monoclinic Pd8MnTa2 (space group #12) by DFT-r2SCAN -> Ta 5d electron count per atom (filled states) 3.7, centroid of the occupied Ta 5d PDOS (E_F = 0) -3.32 eV, Mn 3d electron count per atom (filled states) 5.4, centroid of the occupied Mn 3d PDOS (E_F = 0) -3.24 eV, Pd 4d electron count per atom (filled states) 9.2, centroid of the occupied Pd 4d PDOS (E_F = 0) -3.37 eV
tetragonal GaPd2CaSi (space group #129) by DFT-r2SCAN -> absorption cross section per particle volume (C_abs/V) for a small sphere immersed in water, 400 to 700 nm 39 μm²/μm³, absorption cross section per particle volume (C_abs/V) for a small sphere immersed in water, 700 to 1350 nm 3.7 μm²/μm³
monoclinic BiCsBrF3 (space group #12) by DFT-r2SCAN -> volume per atom 24.5 A^3/atom
trigonal CuEuTeO6 (space group #163) by r2SCAN shifted to the HSE06 gap -> static index of refraction (electronic only) 2.15, electronic dielectric constant 4.61, RI at 589 nm 2.29, optical anisotropy Δn in the long-wavelength limit 0.167, optical birefringence at 589 nm 0.241, V_d 7.6
CaMoB3 (space group P21/m) by DFT-r2SCAN -> Mo quadrupolar coupling constant C_Q (absolute value) 2.97 MHz, highest ν_NQR(Mo) 0.834 MHz
trigonal Zn3Ru4Nb2 (space group #164) by DFT-r2SCAN -> resistivity–mean free path product along the worst axis 38.4 ×10⁻¹⁶ Ω m²
In3CrZr3S8 (space group P21/m) by DFT-r2SCAN -> E_form -1.23 eV per atom
BaSc2As2O (space group P4/mmm) by DFT-r2SCAN -> 11 component of the elastic stiffness tensor in Voigt notation 184 GPa, 12 component of the elastic stiffness tensor in Voigt notation 55.2 GPa, 13 component of the elastic stiffness tensor in Voigt notation 26.7 GPa, 33 component of the elastic stiffness tensor in Voigt notation 75.9 GPa, 44 component of the elastic stiffness tensor in Voigt notation 26.4 GPa, 66 component of the elastic stiffness tensor in Voigt notation 75.8 GPa